Simulation summary

1. amorphous In-Zn oxide (In:Zn = 1:3), O atom (bonded to 1 In and 3 Zn; 2.44 Å from the defect) at interstitial H (charge -1; as a hydroxyl; nearest metals Zn at 2.4 Å, Zn at 2.4 Å, Zn at 2.7 Å, Zn at 2.8 Å and Zn at 2.9 Å): HSE06 on r2SCAN geometries (remark: such values missed their lab check; a learned potential made the glass; it may ionize in a larger cell; metals trap two of the electrons, and in HSE06 such forms are almost never as stable as charge +1; includes a lasting rearrangement of the glass) quadrupole coupling C_Q of ¹⁷O -3.23 MHz
2. α-aluminum oxide (#167), Ca substitutional on Al complexed with an O-site vacancy, charge +2, spin 1/2, about C1 symmetry, nucleus: Al with 6 O at 1.84 to 2.02 Å, 2.02 Å from the atom with the most spin: HSE (remark: the isotropic part lacks core polarization) principal ²⁷Al hyperfine value (smallest in size) -9.90 MHz, principal ²⁷Al hyperfine value (middle in size) -12.7 MHz, principal ²⁷Al hyperfine value (largest in size) -12.9 MHz
3. a single Al adatom on bare cubic TaN(100), distorted: transition-state theory on RPBE with rev-vdW-DF2's prefactor (remark: the same calculation in r2SCAN+rVV10 missed its lab check on barriers; a soft, vacancy-free slab, unlike the real crystal) rate per path of hopping in the second easiest direction (25 °C) 2.1 s⁻¹, rate per path of hopping in the second easiest direction (100 °C) 620 s⁻¹, rate per path of hopping in the second easiest direction (250 °C) 400000 s⁻¹, rate per path of hopping in the second easiest direction (400 °C) 1.4e+07 s⁻¹
4. low quartz (silicon dioxide), Si-site vacancy complexed with H at an interstitial site, net spin 1 μB at charge 0 and 0 μB at charge -1, in a metastable form at charge -1: HISS (remark: one vibration describes it poorly; such values missed their lab check) Huang Rhys factor (charge 0, from the geometry of charge -1) 60, effective phonon energy (charge 0, along the 0/-1 configuration coordinate) 34 meV, Huang Rhys factor (charge -1, from the geometry of charge 0) 46, effective phonon energy (charge -1, along the 0/-1 configuration coordinate) 47 meV, emission width at 0 K (hole capture at charge -1) 0.63 eV
5. Ga-doped wurtzite Zn₀.₆₇Mg₀.₃₃O with Ga on 8.33% of cation sites and charge-compensating vacancies on 4.17% of cation sites, stress-free, one quasi-random Zn26Mg16Ga4O48 cell, uniform polarization reversal through the layered hexagonal structure: r²SCAN (remark: not checked against measurements) switching barrier 33.2 meV per formula unit, energy of the reversed state relative to the start, with the dopants left in place 16.6 meV per formula unit
6. O vacancy defect near the interface of an amorphous Al₂O₃ film with a β-Ga₂O₃(-201) substrate, 6.0 Å into the β-Ga2O3 from interface 1, at a site bonded to 4 Ga: r²SCAN (remark: one site in one model; shallow levels aren't counted) stable charge with the Fermi level at the VBM of β-Ga2O3 2 e, stable charge with the Fermi level at the CBM of β-Ga2O3 0.00 e
7. 6-fold site of α-AlF₃(01-12), reaction Al(NMe3)* + NMe3(g) → Al(NMe3)2* at a top Al atom (originally bonded to 6 F), 1.92 nm² cell: r2SCAN+rVV10 (remark: not checked against measurements; a state may be metastable) reaction energy of the ligand's uptake 0.35 eV
8. the reaction Rh(cyclo[CCHCHCHCH])* → Rh* + cyclo[CCHCHCHCH]* on Si-terminated MnP-type RhSi(011) (axes b < a < c) precovered with 15.2 Si per nm², 1.58 nm² cell: RPBE//rev-vdW-DF2 (remark: the surface itself rearranges; an adsorbed state may be short-lived; the saddle has no imaginary mode on a rigid slab) activation barrier from the adsorbed reactant 1.24 eV
9. layered hexagonal phase of ZnS with a calcium cation fraction of 33.3%, constrained to stay flat, stress-free, one quasi-random Zn32Ca16S48 cell: r²SCAN (remark: not checked against measurements) energy relative to the wurtzite phase 155.2 meV per formula unit
10. slab of Al₀.₂₅Ga₀.₇₅N with Si₃N₄-covered polar faces, N atom (bonded to 1 N at 1.64 Å, 2 Si at 1.77 to 1.82 Å and 1 Ga at 2.06 Å; 2.7 Å from the defect's centre; 1.4 Å into the amorphous Si3N4 from the interface at the metal face (0001) of Al0.25Ga0.75N) at an N dangling bond (backed by two Si and one Ga) (charge +1; 1.3 Å into the amorphous Si3N4 from the interface at the metal face (0001) of Al0.25Ga0.75N) in a stack: r2SCAN ΔSCF on HSE06 geometries (remark: atoms' shifts narrowly missed their lab check; one small model of the interface; includes a wider rearrangement of the stack; includes this model's interface dipole) core-level N 1s binding-energy shift (relative to the mean line inside the Al0.25Ga0.75N without the defect) 1.97 eV
11. Ni2Al3 (P-3m1), dissolved Rh, rich limits set by the pure elements or spontaneous vacancies, ignoring other compounds: optB86b-vdW on r2SCAN geometries (remark: the same calculation in r2SCAN missed its lab check) equilibrium activation energy of diffusion by Ni vacancies, from its most stable site (Ni-rich) 4.52 eV, equilibrium activation energy of diffusion by Ni vacancies, from its most stable site (Al-rich) 2.98 eV
12. amorphous mixed oxide of indium, gallium and zinc in the atomic proportions 5:1:6, Zn atom (bonded to 4 O; 2.44 Å from the defect) at interstitial H (charge +1; as a hydroxyl; nearest metals Zn at 2.4 Å, Ga at 2.6 Å, Zn at 2.6 Å, Zn at 2.7 Å and In at 2.8 Å): HSE06 on r2SCAN geometries (remark: such values missed their lab check; a learned potential made the glass; the sign means little, as η is near 1) quadrupole coupling C_Q of ⁶⁷Zn -12.4 MHz
13. amorphous indium gallium oxide with an atomic In:Ga ratio of 1:5, 13 non-hydroxyl O atoms (those within 4 Å of the defect) at interstitial H (charge +1; as a hydroxyl; nearest metals Ga at 2.5 Å, Ga at 2.6 Å, In at 2.7 Å, Ga at 3.2 Å and Ga at 3.4 Å): r²SCAN (remark: not checked against measurements; a learned potential made the glass; includes a lasting rearrangement of the glass; without the cell's charged background, about 0.2 eV higher per unit of positive charge) mean initial-state O 1s binding-energy shift (relative to the same atoms without the defect) 0.06 eV
14. vacant Ga site near the interface of pseudomorphic Al₀.₂₅Ga₀.₇₅N on GaN(0001), 4.2 Å into the Al0.25Ga0.75N from interface 1, the Ga face, (0001), of GaN against Al0.25Ga0.75N, at a site bonded to 4 N: HISS (remark: one site in one model; the defect moves or rebonds away from this site; a broken-symmetry spin state; the same calculation in HSE06 missed its lab check) effective correlation energy U (charge +1) 1.04 eV
15. monoclinic IGZO (#10), N substitutional on O complexed with a Sn substitutional on Ga, with its cations ordered, on the O site with 2 Ga + 2 Zn neighbours at a mean 2.03 Å, net spin 1 μB at charge +1 and 0 μB at charge 0, in a metastable form at charge 0: HISS + one-dimensional multiphonon theory with HSE06 coupling (remark: depends on where the coupling is taken; such values missed their lab check badly, and real capture can be far faster) direct multiphonon capture cross-section at 300 K (hole capture at charge 0) 1.8e-16 cm²
16. clean monoclinic ZrO₂(-111) slab, I atom (in I3Ti; bonded to Ti) of reacted TiI4 (split into I3Ti (on O and Zr) and I (on Zr)), coverage 0.75 per nm²: r2SCAN ΔSCF on r2SCAN+rVV10 geometries (remark: its lab check passed, but had no case like this; other products may be lower) core-level I 3d5/2 binding energy (from the vacuum level of the adsorbate-free surface, calibrated to one measured line) 623.91 eV
17. amorphous mixed oxide of indium, gallium and zinc in the atomic proportions 1:2:1, 18 In atoms, defect-free, quenched sample 7: HSE06 on r2SCAN geometries (remark: such values missed their lab check, which had only other elements; a learned potential made the glass) mean size of the quadrupole coupling C_Q of ¹¹⁵In (over all) 206 MHz, mean size of the quadrupole coupling C_Q of ¹¹⁵In (over the 6 bonded to 5 O) 217 MHz, mean size of the quadrupole coupling C_Q of ¹¹⁵In (over the 11 bonded to 6 O) 204 MHz
18. amorphous gallium zinc oxide with an atomic Ga:Zn ratio of 2:1, O atom (bonded to 3 Ga and 1 Zn; 2.61 Å from the defect) at an O vacancy holding one H (charge -1; as H on metal; the missing O was bonded to 3 Ga; nearest metals Ga at 1.7 Å, Ga at 1.8 Å, Ga at 2.2 Å, Zn at 2.9 Å and Ga at 3.1 Å): r²SCAN (remark: not checked against measurements; a learned potential made the glass; metals trap two of the electrons; without the cell's charged background, about 0.2 eV higher per unit of positive charge; with the core hole its sign may differ) initial-state O 1s binding-energy shift (relative to its element's mean in the defect-free film) 0.03 eV, initial-state O 1s binding-energy shift (relative to the same atom without the defect) -0.09 eV
19. cubic yttria (#206), Hf substitutional on Y complexed with a Zr substitutional on Y, charge +1, spin 1/2, on the Y site with 6 O at a mean 2.28 Å and the Y site with 6 O at a mean 2.28 Å, about C1 symmetry, nucleus: Zr with 6 O at 2.11 to 2.26 Å, part of the defect and with the most spin: HSE (remark: hardly checked against measurements for such a metal; the orbital term is left out, and may be large; the isotropic part lacks core polarization) axial ⁹¹Zr hyperfine coupling b (A∥ = a + 2b) -11.2 MHz
20. Hf₀.₅Zr₀.₅O₂:(Sc,F) in the polar Pca2₁ phase, 3.12% cation-site Sc and 1.56% anion-site F, stress-free, one quasi-random Zr16Hf15ScO63F cell: GGA-PBEsol (remark: not checked against measurements) lattice constant a 5.241 Å, lattice constant b 5.034 Å, lattice constant c 5.059 Å
21. Ir(100): cyclo[C(O)CCHCHCHCH]* → cyclo[C(O)CCCHCHCH]* + H*: harmonic transition-state theory on rev-vdW-DF2 (remark: this method missed its lab check on barriers) log10 of the forward rate constant in s⁻¹ (200 °C) 8.8, log10 of the forward rate constant in s⁻¹ (300 °C) 9.7, log10 of the forward rate constant in s⁻¹ (400 °C) 10.3, log10 of the backward rate constant in s⁻¹ (300 °C, per site at unit coverages) 7.4
22. two-layer MoSSe stack with atomic planes Se, Mo, S, S, Mo, Se from bottom to top, in AbA AbA stacking, under a vertical pressure of 4 GPa, sites lettered from the bottom, anions in capitals: optB86b-vdW (remark: not checked against measurements; sensitive to the choice of valence shells) energy (enthalpy) relative to AbA BcB stacking 211.33 meV per unit cell, interlayer spacing between the facing atomic planes 3.265 Å
23. monoclinic HfO₂(001) bearing 7.6 bridging OH per nm² (hydroxylated), reaction O-Zr(NMe2)3* + H2O → O-Zr(NMe2)2(OH)* + HNMe2 (co-reactant's ligand exchange; following O-H* + Zr(NMe2)4 → O-Zr(NMe2)3* + HNMe2; the grafted Zr is bonded to two O and one OH of the surface), 1.06 nm² cell: HSE06-D3(BJ)//r2SCAN+rVV10 (remark: r2SCAN+rVV10 missed its lab check on barriers; a higher saddle may lie on the way; a lower path may exist; the barrier may be largely the molecule's release from another site; the path ends above the lowest product, and the step's own rise may be far lower) overall barrier (largest rise from any state to a later one, desorption included) 1.01 eV
24. etch reaction of GeH(OH)₂-GeH₃ with NH₄⁺/HF₂⁻ (germanium cluster model, Ge-Ge bond breaking, aqueous), 3 further explicit waters, etchant at 1 mol/L, its parts already together, associative path: PBE0-D3(BJ)/SMD//B3LYP-D4 (remark: this method missed its lab check) Gibbs energy of the reactant complex relative to the separated reactants (25 °C) 14.1 kJ/mol, Gibbs energy of the first transition state relative to the separated reactants (Ge-F forms, 25 °C) 47.0 kJ/mol, Gibbs energy of the first intermediate relative to the separated reactants (adduct, 25 °C) 42.4 kJ/mol, Gibbs energy of the second transition state relative to the separated reactants (Ge-Ge breaks, 25 °C) 131.5 kJ/mol, Gibbs energy of the second intermediate relative to the separated reactants (with the bond broken and a new group on the center, 25 °C) 118.2 kJ/mol, Gibbs energy of the third transition state relative to the separated reactants (H transfer, 25 °C) 118.5 kJ/mol
25. reaction Ru(cymene)(chd)* + O* → Ru(cyclo[CH2CHCHCHCHCH])(cymene)* + OH* on Ru(10-15) precovered with 5.9 O per nm², 1.69 nm² cell, chd: 1,3-cyclohexadiene, cymene: p-cymene: harmonic transition-state theory on RPBE//rev-vdW-DF2 (remark: the layer rearranges into a higher form than its reference, and a lower one may exist; an adsorbate's ring lies on the surface, and has nearly left its metal; an adsorbed state may be short-lived; it may split as it lands; the barrier may be far too high, as the path may not begin at the reactant's lowest pose; the search may have missed a lower arrangement of the layer; may be too fast, as any rise to the separated fragments isn't counted) log10 of the forward rate constant in s⁻¹ (200 °C, per site at unit coverages) -4.4, log10 of the forward rate constant in s⁻¹ (300 °C, per site at unit coverages) -1.4, log10 of the forward rate constant in s⁻¹ (400 °C, per site at unit coverages) 0.8
26. W(110) (clean surface), ordered monolayer of the phosphonic acid C6H2F5O3P (R-PO(OH)2 → RPO3H* + ½ H2, R = pentafluorophenyl), 2.83 molecules per nm², 1 per cell: optB88-vdW on rev-vdW-DF2 geometries (remark: not checked against measurements) reaction energy per molecule (from the uncoated surface and the gas, negative if favourable) -3.06 eV
27. amorphous gallium zinc oxide with an atomic Ga:Zn ratio of 1:5, Zn atom (bonded to 4 O; 3.58 Å from the defect) at interstitial H (charge -1; as a hydroxyl; nearest metals Zn at 2.5 Å, Zn at 2.5 Å, Zn at 2.8 Å, Zn at 2.9 Å and Ga at 3.0 Å): r²SCAN (remark: not checked against measurements; a learned potential made the glass; metals trap two of the electrons, and in HSE06 such forms are almost never as stable as charge +1; includes a lasting rearrangement of the glass; without the cell's charged background, about 0.2 eV higher per unit of positive charge; with the core hole its sign may differ) initial-state Zn 1s binding-energy shift (relative to its element's mean in the defect-free film) -0.05 eV, initial-state Zn 1s binding-energy shift (relative to the same atom without the defect) 0.10 eV
28. diamond-cubic germanium (#227), N-vacancy complex, at the measured lattice, charge 0, spin 1/2, about Cs symmetry, nucleus: Ge with 4 Ge at 2.45 to 2.46 Å, 4.13 Å from the atom with the most spin: r2SCAN on HSE06 geometries (remark: probably depends on the cell's size; sensitive to the k-mesh; rough, as it's sensitive to the k-mesh; the isotropic part lacks core polarization) isotropic ⁷³Ge hyperfine coupling a -7.23 MHz, axial ⁷³Ge hyperfine coupling b (A∥ = a + 2b) -2.26 MHz
29. reaction of GeHI₃ with HI to form GeI₄ and H₂ in the gas phase: PBE0-D3(BJ)//ωB97X-D3(BJ) reaction enthalpy at 298 K -64.7 kJ/mol
30. reaction MoH(Cp)* → Mo(Cp)* + H* on Mo/Si-terminated tetragonal MoSi2(110): harmonic transition-state theory on r2SCAN+rVV10//rev-vdW-DF2 (remark: the same calculation in rev-vdW-DF2 missed its lab check on barriers) log10 of the forward rate constant in s⁻¹ (200 °C) 4.9, log10 of the forward rate constant in s⁻¹ (300 °C) 6.6, log10 of the forward rate constant in s⁻¹ (400 °C) 7.9, log10 of the backward rate constant in s⁻¹ (300 °C, per site at unit coverages) 13.1
31. heavily calcium-doped GaAs (F-43m, 1.4×10²¹ dopant atoms/cm³ on 6.25% of the gallium sites), periodic array of neutral dopants, at the undoped r2SCAN lattice, no spin-orbit coupling: HSE06 on r2SCAN geometries (remark: not checked against measurements; the mass is rough, as the band is strongly mixed) band velocity relative to the undoped band's (corrected for the array's band folding, at the Fermi surface) 0.67
32. gas-phase abstraction MoH2(EtCp)2 + CH3 → MoH(EtCp)2 + CH4: transition-state theory with Eckart tunneling on ωB97M-V//ωB97X-D3(BJ) (remark: not checked against measurements) log10 of the rate constant in cm³ molecule⁻¹ s⁻¹ (100 °C, high-pressure limit) -13.9, log10 of the rate constant in cm³ molecule⁻¹ s⁻¹ (200 °C, high-pressure limit) -13.7, log10 of the rate constant in cm³ molecule⁻¹ s⁻¹ (300 °C, high-pressure limit) -13.5, log10 of the rate constant in cm³ molecule⁻¹ s⁻¹ (400 °C, high-pressure limit) -13.4